Calculations on the (0 1 0) surface of GeSc2SeTe3 (#44) (film thickness 5.8 Å) with r²SCAN yield an electron affinity of 4.12 eV.
Calculations on a 2D sheet of GeBiScTe4 with LDA (remark: doubtful) yield an electron affinity of 4.99 eV.
Calculations on the (110) surface of InN (F-43m) (10.6 Å film) with PBEsol yield an electron affinity of 4.84 eV. Experimentally, InN (P63mc) has an electron affinity of 5.8 eV (approximate value).
Calculations on the (1 0 0) surface of monoclinic InGaO3 (film thickness 19.0 Å) with HSE06@PBE yield an electron affinity of 4.56 eV.
With PBE, we obtain for the (1 1 0) surface of ScInN2 (#123) (film thickness 4.6 Å) an electron affinity of 3.72 eV.
With LDA, we obtain for the (11-20) surface of MgSnN2 (P-6m2) (3.7 Å film) an electron affinity of 4.86 eV.
With r²SCAN, we obtain for the (11-20) surface of In5PAs4 (#160) (film thickness 4.3 Å) an electron affinity of 3.48 eV.
With PBE, we obtain for a 2D sheet of gallium telluride an electron affinity of 3.79 eV.
Calculations on the (0 1 0) surface of SnGeO4 (#65) (film thickness 13.1 Å) with HSE06@PBE yield an electron affinity of 6.28 eV.
With PBEsol, we obtain for the (11-20) surface of Zn2SeTe (#156) (film thickness 4.1 Å) an electron affinity of 3.06 eV.
Calculations on a 2D sheet of BiSbSeTe2 (#160) (1-layer) with HSE06@PBE (remark: doubtful) yield an electron affinity of 4.13 eV.
Calculations on the (10-10) surface of H4NF (#186) (film thickness 11.3 Å) with PW91 yield an electron affinity of 1.19 eV.
Calculations on the (1 1 0) surface of chalcopyrite lithium gallium selenide (film thickness 6.2 Å) with HSE06@PBE yield an electron affinity of 3.20 eV.
Calculations on a 2D sheet of Ga8Se5TeS2 with PBEsol+D3(BJ) (remark: doubtful) yield an electron affinity of 3.83 eV.
Calculations on the (0001) surface of ilmenite-type MgGeO3 (R-3) (13.9 Å film) with r²SCAN yield an electron affinity of 1.22 eV.
With r²SCAN, we obtain for the (11-20) surface of ilmenite sodium antimonate (#148) (film thickness 5.3 Å) an electron affinity of 4.18 eV.
With PBE+D3, we obtain for the (0 1 0) surface of aragonite-type lanthanum borate (film thickness 5.1 Å) an electron affinity of 2.26 eV.
Calculations on a 2D sheet of BiSbTe3 with HSE06@PBE yield an electron affinity of 4.08 eV.
Calculations on a sheet of SnPtS2Se2 (P2/m) (1 layer) with LDA yield an electron affinity of 5.04 eV.
With PBE+D3(BJ), we obtain for a 2D sheet of W4S7Te (#8) (1-layer) (remark: doubtful) an electron affinity of 3.96 eV.
Calculations on the (101) surface of Bi2O2Se (I4/mmm) (3.7 Å film) with PBEsol yield an electron affinity of 3.44 eV.
With PBEsol, we obtain for the (0 1 0) surface of Rb2CaHfSe4 (#12) (film thickness 8.1 Å) an electron affinity of 2.37 eV.
With PBEsol, we obtain for the (0 1 0) surface of Sc3In2GaN6 (#12) (film thickness 9.6 Å) an electron affinity of 3.47 eV.
With PW91, we obtain for the (1 1 0) surface of Pb5SSe4 (#139) (film thickness 12.1 Å) an electron affinity of 3.39 eV.
Calculations on the (1 1 0) surface of beta-cristobalite silica (#122) (film thickness 8.8 Å) with PBEsol yield an electron affinity of 4.47 eV. In experiments on SiO2 (amorphous), the electron affinity is 0.9 eV (298 K).
Calculations on a sheet of Sn2ZnO3 with r²SCAN (remark: doubtful: it relaxed to a cell whose proportions differ from the given one's by over 8%) yield an electron affinity of 2.82 eV.
Calculations on the (010) surface of TaNbO5 (Cm) (7.7 Å film) with PBE0@PBE yield an electron affinity of 3.05 eV.
With HSE06@PBE, we obtain for the (1 1 0) surface of zinc-blende gallium phosphide (#216) (film thickness 3.9 Å) an electron affinity of 3.44 eV. In experiments on it, the electron affinity is 3.45 eV (single crystal, (110) face, cleaved surface, approximate preliminary value, photoemission).
With SCAN, we obtain for the (11-20) surface of KSn2AsBr2 (#187) (film thickness 4.2 Å) an electron affinity of 3.20 eV.
With HSE06@PBE, we obtain for a substitutional S impurity at the Te site (site 3 of 3) in a sheet of Sb4Se3Te3 (1-in-6 replacement) (remark: doubtful) an electron affinity of 4.50 eV.
Calculations on the (1 0 0) surface of Cd3SeTe2 (#44) (film thickness 9.0 Å) with PBE yield an electron affinity of 3.91 eV.
Calculations on a sheet of Ge2SiH with WC yield an electron affinity of 3.73 eV.